* monoclinic Ca4Si2O7F2 in P2_1/c: DFT-r2SCAN ε∞ 2.65, ε0 − ε∞ 5.78, refractive index 1.63, birefringence magnitude 0.009, optical reflectivity at photon energies below Eg 0.057, clamped-ion polarisability 17.2 Å³ per formula unit [observed: refractive index 1.595 (cuspidine, at 589 nm, single listed index)]
* triclinic MnInF3 in P-1: DFT-HSE06 ε∞ 3.86, refractive index 1.96, birefringence magnitude 0.497, optical reflectivity at photon energies below Eg 0.106, clamped-ion polarisability 9.35 Å³ per formula unit
* tetragonal BiAsO4 in I4_1/a: DFT-r2SCAN ε∞ 4.97, ε0 − ε∞ 28.3, refractive index 2.23, birefringence magnitude 0.037, optical reflectivity at photon energies below Eg 0.145, clamped-ion polarisability 10.3 Å³ per formula unit [observed: refractive index 2.2 (β, at 589 nm, only one index listed)]
* cubic Ba2BiScO6 in Fm-3m: DFT-HSE06 ε∞ 4.33, refractive index 2.08, birefringence magnitude 0.000, optical reflectivity at photon energies below Eg 0.123, clamped-ion polarisability 18.5 Å³ per formula unit